Simulation summary

Compound; Space group; System; Functional; Plasma energy of the free electrons [eV]
AgTe2; P-3m1; wavelength: 633, thickness: 10; r2SCAN+D4, from the optical spectrum; 6.92
Li4Au2InSn; P4/mmm; -; r2SCAN, from the optical spectrum; 7.99